DFT results

[PET-MAD-S 1.6 (machine-learned potential)] Ge₄SiC [P3m1, trigonal], (0001) plane strained biaxially by -3%: energy relative to the unstrained cell = 18.34 meV/atom, mean in-plane stress, positive in tension = -5.491 GPa
[PBEsol] Cd₂Zr₃O₈ [C2/m, monoclinic], (010) plane strained biaxially by +1.5%, remaining dimensions unchanged: energy relative to the unstrained cell = 4.656 meV/atom, mean in-plane stress, positive in tension = 3.793 GPa
[PET-MAD-S 1.6 (machine-learned potential)] CuNb13O33 [C2/m], +4.5% biaxial strain in the (100) plane, other dimensions held: energy relative to the unstrained cell = 54.68 meV/atom, mean in-plane stress, positive in tension = 11.86 GPa
[rev-vdW-DF2] ZrTe5 [Cmcm], +1.5% shear strain between [001] and [010]: energy relative to the unstrained cell = 0.037 meV/atom, shear stress = 0.026 GPa
[PET-OMat-S (machine-learned potential)] V₁₀Ru [C2/m, monoclinic], (001) plane strained biaxially by +1%: energy relative to the unstrained cell = 0.996 meV/atom, mean in-plane stress, positive in tension = 1.220 GPa
[EAM (force field)] B2 FeAl, (111) plane strained biaxially by +1.6%: energy relative to the unstrained cell = 3.677 meV/atom, mean in-plane stress, positive in tension = 2.608 GPa
[PBEsol] WRu₂Ni₃Al₄ [P4mm, tetragonal], +3% strain along [110], no Poisson relaxation (remark: doubtful): energy relative to the unstrained cell = 11.49 meV/atom
[r2SCAN] Cu₄AgAl₅ [P4/mmm, tetragonal], +2.4% strain along [110], no Poisson relaxation (remark: doubtful: the k-mesh, or the interpolation on it, may be too coarse): energy relative to the unstrained cell = 4.876 meV/atom, uniaxial stress, positive in tension = 4.515 GPa
[Stillinger-Weber (force field)] Cd3Hg2ZnTe6 [P3m1], +2.4% biaxial strain in the (0001) plane, other dimensions held: energy relative to the unstrained cell = 12.05 meV/atom, mean in-plane stress, positive in tension = 2.345 GPa
[rVV10] C8H8OS2 [P-1], +0.5% biaxial strain in the (001) plane: energy relative to the unstrained cell = -0.040 meV/atom, mean in-plane stress, positive in tension = 0.155 GPa
[PET-MAD-S 1.6 (machine-learned potential)] FrAgSnCl₂F₄ [C2, monoclinic], (001) plane strained biaxially by -0.8%: energy relative to the unstrained cell = 0.349 meV/atom, mean in-plane stress, positive in tension = -0.282 GPa
[PET-MAD-S 1.6 (machine-learned potential)] Sc₃YN₂ [P6₃/mmc, hexagonal], (0001) plane strained biaxially by -1.2%: energy relative to the unstrained cell = 3.932 meV/atom, mean in-plane stress, positive in tension = -3.221 GPa